First-principles data

ZnTe0.5S0.5–Mg0.3125Cd0.6875S heterointerface, pseudomorphic on ZnSe0.5Te0.5(001); HSE06+SOC; conduction-band offset (Mg0.3125Cd0.6875S minus ZnTe0.5S0.5): -0.664 eV; valence-band offset (ZnTe0.5S0.5 minus Mg0.3125Cd0.6875S): 1.228 eV; theoretical band gap E_g of ZnTe0.5S0.5: 2.085 eV; theoretical band gap E_g of Mg0.3125Cd0.6875S: 2.649 eV
Sn (100) on a LiYF4 (101) substrate; r2SCAN+rVV10; interfacial spacing d: 2.56 Å
Fd-3m Ge(110) on F-43m CdS(110); r2SCAN+rVV10 with HSE06 band edges; valence-band offset (Ge minus CdS): 1.82 eV [experimental value: the interface of Ge with CdS: valence band offset = 1.75 eV (Ge's edge is the higher, (10-10) face, no intralayer, Ge overlayer on CdS, photoemission)]
interfacial tellurium impurity on silicon lattice sites, Sc3Si5(11-20) on Si(001), 1.12×10¹⁴ per cm²; HSE06 hybrid DFT (remark: a lone dopant may differ; an idealized interface; the same calculation in r2SCAN failed its lab check); E_seg (from bulk Si): -2.53 eV; segregation energy from bulk Sc3Si5: -0.39 eV; solute partitioning energy from silicon into Sc3Si5: -2.14 eV; change in n-type Schottky barrier height (doped − undoped): 0.02 eV
Zr3O (0001)/cubic HfO2 (111) interface; r2SCAN+rVV10 (remark: this method failed a lab check: work of separation); interfacial work of separation: 2.40 J/m2
BaHCl (001)/LaBO3 (101) interface; r2SCAN+rVV10; interfacial work of separation: 0.42 J/m2; smallest cross-interface atomic separation: 2.74 Å; interface dipole Δ: 0.75 eV
a-Al2O3/In3Ti interface; r2SCAN meta-GGA (remark: a learned potential made the glass; this method failed a lab check: effective work function on HfO₂); effective gate work function φ_m,eff: 4.080 eV
film of Pt2Ge3 (001) on ZrSe2 (0001); r2SCAN+rVV10 with HSE06 band edges (remark: this method failed a lab check: a barrier's change between two metals on one substrate); Φ_Bn: 0.16 eV; Φ_Bp: 0.69 eV
AlP (100) covered by Ga2AsP (001) [zincblende (100)], coincidence cell 2; HSE06 hybrid DFT (remark: not checked against measurements); valence-band offset (Ga2AsP minus AlP): 0.94 eV; conduction-band offset (Ga2AsP minus AlP): 0.44 eV
Pb(111) on YTaO4(010) (M′-fergusonite structure); r2SCAN+rVV10 (remark: this method failed a lab check: a work of adhesion's change between two substrates); interfacial work of separation: 0.37 J/m2; W_adh (upper limit 2 × metal surface energy): 0.37 J/m2; contact angle: 102 °
interfacial antimony impurity on silicon lattice sites, NiSi(010) on Si(001), 0.84×10¹⁴ per cm²; r2SCAN meta-GGA (remark: the reference site may not be converged; an idealized interface; this method failed its lab check); E_seg (from bulk Si): -0.75 eV; segregation energy from bulk NiSi: -1.19 eV
CuInS2 (110) covered by InGaP2 (100) [zincblende (110)]; HSE06 hybrid DFT (remark: not checked against measurements); valence-band offset (InGaP2 minus CuInS2): 0.11 eV; conduction-band offset (InGaP2 minus CuInS2): 0.72 eV
interface between Sn and Ge (110); r2SCAN meta-GGA; interfacial energy γ: 0.45 J/m2
PbHf0.75Ti0.25O3/LaScO3 on PbHf0.75Ti0.25O3(001); a dielectric-dependent hybrid+SOC; valence-band offset (PbHf0.75Ti0.25O3 minus LaScO3): 0.806 eV; theoretical band gap E_g of PbHf0.75Ti0.25O3: 3.374 eV; theoretical band gap E_g of LaScO3: 6.156 eV
a-La0.5Sc0.5O1.29N0.14/GaN interface; dielectric-dependent PBE0 (remark: a learned potential made the glass); theoretical electronic band gap of the insulating layer: 4.436 eV
β-Ga1.25Al0.75O3–β-AlGaO3 heterointerface, pseudomorphic on β-Ga1.25Al0.75O3(001); a dielectric-dependent hybrid+SOC; conduction-band offset (β-AlGaO3 minus β-Ga1.25Al0.75O3): 0.277 eV; theoretical band gap E_g of β-Ga1.25Al0.75O3: 5.937 eV; theoretical band gap E_g of β-AlGaO3: 6.276 eV
interface between BaGe and Ge (111); r2SCAN with HSE06 band edges; Φ_Bn: 0.68 eV; Φ_Bp: -0.03 eV
interfacial tin impurity on silicon lattice sites, MoSi2(001) on Si(110), 1.59×10¹⁴ per cm²; r2SCAN meta-GGA (remark: the contact is strongly strained; an idealized interface; this method failed its lab check); relative energy E_rel on an interior Si lattice site (main interface site taken as zero): 0.58 eV; energy on the substitutional site in the fifth atomic layer of Si relative to the main interface site: 0.52 eV; E_rel (substitutional, Si atomic layer 2, main interface site = 0): 0.38 eV; energy change on moving the impurity from the main interface site to a substitutional site in the first silicon atomic layer: 0.00 eV; energy difference ΔE for Si-site substitution in the first MoSi2 atomic layer, measured from the main interface site: 0.42 eV; site energy when replacing silicon in the interior of MoSi2, with the main interface site taken as zero: 1.83 eV
LaInO3–LaScO3 heterointerface, pseudomorphic on LaScO3(001); a dielectric-dependent hybrid+SOC (remark: this method failed a lab check: barrier for electrons); conduction-band offset (LaScO3 minus LaInO3): 1.093 eV
ferroelectric orthorhombic HfO2 (100)/HfN (100) interface; r2SCAN+rVV10 (remark: this method missed its lab check); zero-frequency relative permittivity of the film in the normal direction: 18.6
a-Sc0.9Al0.1O1.29N0.14/4H-SiC interface; dielectric-dependent PBE0 (remark: a learned potential made the glass); theoretical electronic band gap of the insulating layer: 5.005 eV
Y3Si5 on InAlP2(001); r2SCAN meta-GGA; interfacial energy γ: -0.32 J/m2
Na (110) on an YF3 (001) substrate; r2SCAN+rVV10 with HSE06 band edges; Φ_Bn: 2.27 eV
film of LiPb (10-11) on GeS (001); r2SCAN+rVV10 with HSE06 band edges (remark: this method failed a lab check: a barrier's change between two metals on one substrate); Φ_Bn: 0.93 eV; Φ_Bp: 0.76 eV
Pd7Se4 (010)/Bi2Se3 (0001) interface; r2SCAN+rVV10 (remark: this method failed a lab check: work of separation); interfacial work of separation: 0.71 J/m2
Ti3C2Cl2/monolayer PdSe2; r2SCAN+rVV10; work of adhesion W_adh for rigid separation: 0.231 J/m2; height of the monolayer above the substrate surface: 3.28 Å; WF of the contact: 4.564 eV; vacuum level change (sheet-covered minus bare surface): 0.091 eV
TaPd3 on β-Ga2O3(001); r2SCAN meta-GGA; interfacial energy γ: 1.45 J/m2
a-SiO2/Zr3W interface; r2SCAN meta-GGA (remark: a learned potential made the glass); effective gate work function φ_m,eff: 3.583 eV; work function of the metal surface exposed by separating the interface: 3.317 eV; work of adhesion W_ad for rigid separation: 3.000 J/m2
Ac (100)/cubic PbTiO3 (100) interface; r2SCAN+rVV10; smallest cross-interface atomic separation: 2.58 Å; interface dipole Δ: -0.86 eV
PaN (100)/AlF3 (01-12) interface; r2SCAN+rVV10; smallest cross-interface atomic separation: 2.38 Å; interface dipole Δ: -1.91 eV
F-43m BN(110) on P42/mnm IrO2(100); r2SCAN+rVV10 (remark: an idealized interface; this method failed its lab check); high-frequency (clamped-ion) inverse interface capacitance: -1.8 m²/F; ΔEOT in the optical (ion-clamped) limit: -0.6 Å
film of hexagonal La (0001) on RbTbSe2 (0001); r2SCAN+rVV10 with HSE06 band edges (remark: this method failed a lab check: a barrier's change between two metals on one substrate; 4f levels left out); Φ_Bn: 2.44 eV; Φ_Bp: 0.10 eV